Crystal & Space group & System & Method & Remark & Result \\
\hline
Cs3Bi3S3TeSe2 & Cm & - & PBEsol & - & volume 32 Å³ per atom \\
Mg-Ga-Sn compound Mg$_4$GaSn$_5$ & P4/mmm & - & PBEsol & - & bulk modulus B 50 GPa \\
MgPbBr$_4$ (magnesium lead bromide) & P2/m & nanosheet, 1 layer & rVV10 & - & energy of cleavage 0.2 J/m^2 \\
Pb$_5$SnS$_4$Se$_2$ & P$\bar{3}$m1 & (10$\bar{1}$0) facet, 7.3 Å film & WC & doubtful: it includes the strain energy of another functional's geometry & surface energy per unit area 0.5 J/m^2 \\
GeSi$_{11}$ & Fmm2 & neutral Si monovacancy (VSi) (site 7 of 8), 36-atom cell & r2SCAN & doubtful: the moment doesn't fit the electron count, so bands are partly filled on this k-mesh & net μ$_{spin}$ per cell 0.741 μ_B; maximum local spin moment 0.199 μ_B \\
Ba-Ca-Pd compound BaCa$_3$Pd & I4mm & - & PET-OMat-S (machine-learned potential) & - & ΔH$_f$ -0.3 eV/atom \\
Li$_2$CuAs (lithium copper arsenide) & Cmcm & - & PBEsol & - & density 4.069 g/cm³; ⟨d$_{NN}$⟩ 2.487 Å; lattice parameter a 7.655 Å; unit-cell parameter b 6.630 Å; c 4.900 Å; Li–neighbour distance averaged over the 15 closest atoms 2.986 Å \\
ZrSnS$_3$Se & Pmn2$_1$ & nanosheet, 2 layers & HSE06+D3 & - & energy of cleavage 0.2 J/m^2 \\
Si$_5$GeSn$_4$ & Imm2 & neutral Sn monovacancy (VSn) (site 3 of 4), 30-atom cell, from the pure elements & r²SCAN+SOC & doubtful: it includes the strain energy of another functional's geometry & E$_{form}$ 3.3 eV \\
Hg-Mo-Ni compound HgMoNi$_2$ & P4/mmm & - & PBEsol & - & bulk modulus B 188 GPa \\
scheelite-type strontium molybdate & I4$_1$/a & H dopant on an O site (HO), 2.5% H & HISS & - & theoretical energy gap between occupied and unoccupied states 3.145 eV; net μ$_{spin}$ per cell 1 μ_B \\
Ba2MnS3 & Pnma & neutral H interstitial, 48-atom cell, from the pure elements & r²SCAN+rVV10 & not the ground state; doubtful: it includes the strain energy of another functional's geometry & E$_{form}$ 1.7 eV \\
Rh-Cu compound Rh$_3$Cu$_7$ & C2/m & (110) facet, 14.1 Å film & HSEsol & - & theoretical band gap 0.0 eV \\
bcc vanadium & - & substitutional Zr (Zr$_{V}$), 1 in 32 & PBEsol & - & ΔE$_{sub}$ 0.9 eV \\
lanthanum diselenide & Pma2 & Sb dopant on a Se site (SbSe) (site 4 of 4), 1 in 16 & LDA & doubtful & net μ$_{spin}$ per cell 0.000 μ_B; maximum local spin moment 0.000 μ_B \\
Sr-Ca-Ag-Pd compound SrCa$_3$Ag$_2$Pd$_2$ & P$\bar{4}$m2 & - & MACE-MPA-0 (machine-learned potential) & - & bulk modulus B 38 GPa \\
Ag-Zn-In compound Ag$_3$ZnIn$_3$ & P6$_3$/mmc & - & PBEsol & - & density of electronic states g(E) within roughly 0.4 eV on either side of the Fermi level 0.345 states/eV per atom \\
Nb4Ru5Zn & P4/mmm & (110) surface, 4.4 Å film & r2SCAN & - & ⟨d$_{NN}$⟩ 2.509 Å; film thickness t from the outermost nuclear positions 2.548 Å; shortest interatomic distance 2.441 Å \\
Ag2Cu7 & R-3 & - & r2SCAN & - & theoretical band gap 0.0 eV \\
iron(II,III) oxide & I4$_1$/amd & Ru dopant on a Fe site (RuFe) (6-fold site), 1 in 12 & BLYP & doubtful: it includes the strain energy of another functional's geometry & ΔE$_{sub}$ 0.7 eV \\
AsNbO$_4$ & P$\bar{1}$ & - & LDA & - & theoretical band gap 2.6 eV \\
Mg-Zr-Pt compound Mg$_2$ZrPt$_9$ & P4/mmm & Ni dopant on a Pt site (NiPt) (site 1 of 4), 1 in 18 & r2SCAN & - & ΔE$_{sub}$ 0.7 eV \\
Ag-Cu compound Ag$_5$Cu$_2$ & I4/mmm & Li dopant on an Ag site (LiAg) (site 3 of 3), 1 in 25 & optPBE-vdW & - & density of electronic states g(E) within roughly 0.4 eV on either side of the Fermi level 0.279 states/eV per atom \\
Sc2C & P-3m1 & - & optB86b-vdW & - & density of electronic states g(E) within roughly 0.4 eV on either side of the Fermi level 0.849 states/eV per atom \\
HfAu2Zn & Fm-3m & (110) surface, 6.9 Å film & PBEsol & - & density of electronic states g(E) within roughly 0.2 eV on either side of the Fermi level 0.648 states/eV per atom \\
La$_2$Pd$_4$AgSb$_3$ (lanthanum palladium silver antimonide) & C222 & As dopant on a Sb site (AsSb) (5-fold site), 1 in 9 & PBEsol & - & density of electronic states g(E) within roughly 0.4 eV on either side of the Fermi level 0.442 states/eV per atom \\
CaLa$_3$InSnGe$_4$ & Pm & - & MS2 & doubtful: it includes the strain energy of another functional's geometry & La$_4$InSnGe$_4$–Ca$_4$InSnGe$_4$ mixing energy (P4/m endmembers as reference) -5.114 meV/atom \\
kyanite (Al$_2$SiO$_5$) & P$\bar{1}$ & Li dopant on a Si site (LiSi) (site 2 of 2), 1 in 8 & r²SCAN+D4 & doubtful: the cell isn't fully relaxed & net μ$_{spin}$ per cell 3 μ_B; maximum local spin moment 0.717 μ_B \\
MgSc3N & P1 & As substituting for N (site 2 of 2), 1 in 6 & HSE06 & - & density of electronic states g(E) within roughly 0.4 eV on either side of the Fermi level 0.608 states/eV per atom \\
Ni-Ag-In compound Ni$_3$AgIn$_2$ & P$\bar{6}$m2 & Si dopant on an In site (SiIn) (6-fold site), 1 in 12 & r2SCAN & - & density of electronic states g(E) within roughly 0.4 eV on either side of the Fermi level 0.669 states/eV per atom \\
Y-Sn compound Y$_3$Sn$_7$ & Cmmm & (010) facet, 13.1 Å film & r2SCAN & - & ⟨d$_{NN}$⟩ 3.133 Å; film thickness t from the outermost nuclear positions 11.24 Å; shortest interatomic distance 3.117 Å \\
HgInTeI & P3m1 & - & HSE06+D3(BJ) & - & bulk modulus B 25 GPa \\